{"formula": "NdHfSbO6", "sg": "P312, #149", "case": "temperature: 300, grain: 20, mass of: Hf, mass: 122.0", "xc": "Boltzmann equation in r2SCAN, with Hf's mass set to 122", "mean lattice thermal conductivity at 300 K by the Boltzmann equation in r2SCAN, with one element's mass changed [W/(m K)]": 7.30, "lattice thermal conductivity in its best direction at 300 K by the Boltzmann equation in r2SCAN, with one element's mass changed [W/(m K)]": 7.99, "lattice thermal conductivity in its worst direction at 300 K by the Boltzmann equation in r2SCAN, with one element's mass changed [W/(m K)]": 5.91, "ratio of the best direction's lattice thermal conductivity to the worst's at 300 K by the Boltzmann equation in r2SCAN, with one element's mass changed": 1.35, "mean lattice thermal conductivity with one isotope of each element at 300 K by the Boltzmann equation in r2SCAN, with one element's mass changed [W/(m K)]": 7.36, "mean width of the phonons, as a share of their frequency, at 300 K by the Boltzmann equation in r2SCAN, with one element's mass changed [%]": 1.25}
{"formula": "HgCd4S5", "sg": "R3m", "case": "temperature: 300, mass of: Hg, mass: 65.4", "xc": "Boltzmann equation in r2SCAN, with Hg's mass set to 65.4", "mean lattice thermal conductivity at 300 K by the Boltzmann equation in r2SCAN, with one element's mass changed [W/(m K)]": 4.14, "lattice thermal conductivity in its best direction at 300 K by the Boltzmann equation in r2SCAN, with one element's mass changed [W/(m K)]": 4.45, "lattice thermal conductivity in its worst direction at 300 K by the Boltzmann equation in r2SCAN, with one element's mass changed [W/(m K)]": 3.51, "ratio of the best direction's lattice thermal conductivity to the worst's at 300 K by the Boltzmann equation in r2SCAN, with one element's mass changed": 1.27, "mean lattice thermal conductivity with one isotope of each element at 300 K by the Boltzmann equation in r2SCAN, with one element's mass changed [W/(m K)]": 4.22, "mean width of the phonons, as a share of their frequency, at 300 K by the Boltzmann equation in r2SCAN, with one element's mass changed [%]": 2.43}
{"formula": "MgBe2Te3", "sg": "Cc, #9", "case": "temperature: 300, mass of: Mg, mass: 200.6", "xc": "Boltzmann equation in r2SCAN, with Mg's mass set to 200.6", "mean lattice thermal conductivity at 300 K by the Boltzmann equation in r2SCAN, with one element's mass changed [W/(m K)]": 6.24, "lattice thermal conductivity in its best direction at 300 K by the Boltzmann equation in r2SCAN, with one element's mass changed [W/(m K)]": 6.47, "lattice thermal conductivity in its worst direction at 300 K by the Boltzmann equation in r2SCAN, with one element's mass changed [W/(m K)]": 5.97, "ratio of the best direction's lattice thermal conductivity to the worst's at 300 K by the Boltzmann equation in r2SCAN, with one element's mass changed": 1.09, "mean lattice thermal conductivity with one isotope of each element at 300 K by the Boltzmann equation in r2SCAN, with one element's mass changed [W/(m K)]": 6.55, "mean width of the phonons, as a share of their frequency, at 300 K by the Boltzmann equation in r2SCAN, with one element's mass changed [%]": 0.75}
{"formula": "brownmillerite-type Ca2Al2O5", "case": "temperature: 300, mass of: Ca, mass: 87.6", "xc": "Boltzmann equation in r2SCAN, with Ca's mass set to 87.6", "mean lattice thermal conductivity at 300 K by the Boltzmann equation in r2SCAN, with one element's mass changed [W/(m K)]": 4.92, "lattice thermal conductivity in its best direction at 300 K by the Boltzmann equation in r2SCAN, with one element's mass changed [W/(m K)]": 5.96, "lattice thermal conductivity in its worst direction at 300 K by the Boltzmann equation in r2SCAN, with one element's mass changed [W/(m K)]": 4.05, "ratio of the best direction's lattice thermal conductivity to the worst's at 300 K by the Boltzmann equation in r2SCAN, with one element's mass changed": 1.47, "mean lattice thermal conductivity with one isotope of each element at 300 K by the Boltzmann equation in r2SCAN, with one element's mass changed [W/(m K)]": 4.95, "mean width of the phonons, as a share of their frequency, at 300 K by the Boltzmann equation in r2SCAN, with one element's mass changed [%]": 3.39}